First-principles data

Crystal	Space group	Theory	Energy offset between the first and second valence bands [eV]
C4HCl2NO2	P2_1/c, monoclinic	r2SCAN+rVV10	0.03
Cs2Ag2HfS4	C222, orthorhombic	r2SCAN+rVV10	0.18
C16H6Cl2N4	P2_1/c, monoclinic	r2SCAN+rVV10	0.00
Rb4BrCl3	Cmmm	r2SCAN+rVV10	0.01
Rb4InAsCl12	P4/mmm, tetragonal	r2SCAN+rVV10	0.11
Rb2Sn(PO4)2	P-3, trigonal	r2SCAN	0.00
CaAgP	P4/nmm, tetragonal	r2SCAN	0.00
C14H14N4S2	P2_1/c, monoclinic	r2SCAN+rVV10	0.00
CaAu2(SO4)4	C2/m, monoclinic	r2SCAN	0.05
CsSrVS4	P2_1/m, monoclinic	r2SCAN+rVV10	0.09
Na4BeP2	R-3m, rhombohedral	r2SCAN	0.00
NaBiCd2O4	I-4m2, tetragonal	r2SCAN	1.12